First-principles data

Ru(0001)-(2×2) with 0.25 ML of O in hcp sites, Si atom (bonded to N and 3 C) of intact adsorbed SiMe3(NEt2), coverage = 0.99/nm2
functional: RPBE ΔSCF on r2SCAN+rVV10 geometries
remark: not checked against measurements; the hole is probably overscreened in this small cell
core-level Si 2p3/2 binding-energy shift (relative to Si bonded to N and 3 C in gaseous SiMe3(NEt2), after adding the adsorbate-free surface's work function): -0.16 eV

the gas-phase dissociative electron attachment e⁻ + WOCl4(C2H4) → WOCl4⁻ + C2H4
functional: ωB97M-V//ωB97X-D3(BJ)
remark: not checked against measurements
thermochemical threshold energy at 0 K: -3.57 eV

a-SiO$_{2}$ terminated by OH at an areal density of 4.1 nm⁻², band of the torsion of OH bonded to Si (one mode per cell) at the reacting site after the step O-H* + Si(nPr)(OMe)3 → O-Si(nPr)(OMe)2* + MeOH, 1.5 nm² per periodic cell
functional: PBEsol
remark: not checked against measurements; one small patch, and a learned potential made the glass; the product may have lower forms; less sure, as it couples to atoms that were held
infrared intensity (per cell, field normal to the surface): 0.4 km/mol

Rh(CH2CHCH2)2 adsorbed on Al/Rh-terminated RhAl(110)
functional: rev-vdW-DF2
net Bader charge on the adsorbate: -1.26 e
work function change on adsorption (one adsorbate per 1.01 nm²): -0.93 eV
highest harmonic wavenumber of the adsorbate: 3099 cm-1

polar orthorhombic (Pca21) ZrO2 with N on 1.56% of the anion sites and F on 1.56% of the anion sites, at zero stress, Zr$_{32}$O$_{62}$NF supercell without domain walls, tensor axes: 1 long axis, 3 along P (P = 0 in fluorite)
functional: HSE06
remark: not checked against measurements
elastic constant C11: 355 GPa
elastic constant C22: 403 GPa
elastic constant C33: 400 GPa
elastic constant C23: 132 GPa
elastic constant C13: 101 GPa
elastic constant C12: 136 GPa

regular Hf-O bond near the interface of amorphous HfO2 on monolayer MoS2, 2.1 Å into the amorphous HfO2 from interface 1, total charge 0, reaction: Hf-O + H2 → Hf-H + H-O
functional: HSE06+D3(BJ) + transition-state theory with a kT/h prefactor
remark: one path at one site in one model; not checked against measurements
log10 of the zero-point-corrected forward rate per second (at 125 °C): 5.4
log10 of the zero-point-corrected forward rate per second (at 400 °C): 8.7

H-covered Si(001)-2×1, with its top three layers of Ge, reaction H* + H* → H2(g) (recombinative desorption; both atoms leave one Ge atom) with both atoms from the first of two neighbouring top atoms that aren't dimerised (GeH-H and GeH-H), in-plane supercell area 2.36 nm²
functional: transition-state theory on rev-vdW-DF2//r2SCAN+rVV10
remark: r2SCAN+rVV10 missed its lab check on barriers
log10 of the rate constant of crossing the barrier in s⁻¹ (400 °C): 3.0
log10 of the rate constant of crossing the barrier in s⁻¹ (600 °C): 5.5
log10 of the rate constant of crossing the barrier in s⁻¹ (800 °C): 7.1
log10 of the rate constant of crossing the barrier in s⁻¹ (1000 °C): 8.1

pyrrole adsorbed on TiN(111), with a full layer of O in the places of the next N, molecularly adsorbed at 1.08 per nm²
functional: rev-vdW-DF2
remark: an idealized termination; a bond of the surface opens
shortest bond from adsorbate C to surface Ti: 2.34 Å

hexagonal intermetallic Rh$_{2}$Al$_{5}$ [P6$_{3}$/mmc, #194]
functional: RPBE//rev-vdW-DF2
energy of formation: -0.73 eV per atom

reaction 2 Ni(CH2CHCH2)Cp(g) + 1/2 Si2Cl6(g) + 7/2 H2(g) → Ni2Si(s) + 2 CpH(g) + 2 CH3CHCH2(g) + 3 HCl(g)
functional: ωB97M(2) with measured sublimation enthalpies and rev-vdW-DF2's formation energy of the solid
remark: the same calculation in ωB97M-V missed its lab check
reaction enthalpy at 298 K: 1.33 eV

Cu adatom on free-standing 1H-MoSe$_{2}$ monolayer with a MoSe_3 vacancy cut from the upper face, one Mo removed with three of its Se neighbours
functional: rev-vdW-DF2 on r2SCAN+rVV10 geometries
remark: the same calculation in r2SCAN+rVV10 missed its lab check
binding energy (at its deepest site, against the free atom, positive if bound): 3.53 eV
energy relative to the free atom (at the transition state for passing through): -3.46 eV
energy relative to an adatom on the pristine sheet (at its deepest site): -2.30 eV
energy relative to an adatom on the pristine sheet (at the transition state for passing through): -2.24 eV

gas-phase dissociative ionization e⁻ + ScMe2(OH) → ScMe(OH)⁺ + CH3 + 2 e⁻
functional: PBE0-D3(BJ)//ωB97X-D3(BJ)
remark: not checked against measurements
thermochemical threshold energy at 0 K: 8.82 eV